Simulation summary

Crystal	Symmetry	Method	Remark	Result
AsBe2Li2P	P4mm, tetragonal	PBEsol+D3	-	hole mass (harmonic mean over directions) 0.315 m_e
W2S3Te	Imm2	rVV10	doubtful: the gap is so narrow that the bands may be inverted	hole mass (harmonic mean over directions) 1.586 m_e
Cs2MgSnTe4	I-42m, tetragonal	LDA	-	hole mass (harmonic mean over directions) 0.459 m_e
Zn3TeS2	I212121	rVV10+U	-	hole mass (harmonic mean over directions) 0.399 m_e
Be2CdSSe2	Cmc21, orthorhombic	PBEsol	-	hole mass (harmonic mean over directions) 0.462 m_e; shear modulus (Hill average) 37.11 GPa; Young's modulus (Hill average) 95.20 GPa; Poisson's ratio (Hill average) 0.283; longitudinal speed of sound in a polycrystal 5.111 km/s
Ba2La4SO7	R3m	PBEsol	doubtful	hole mass (harmonic mean over directions) 2.114 m_e
Al5P2Sb2As	P1	rMGGAC	-	hole mass (harmonic mean over directions) 0.419 m_e
Ba3O9SnTi2	P-3m1, trigonal	r²SCAN	doubtful	hole mass (harmonic mean over directions) 1.151 m_e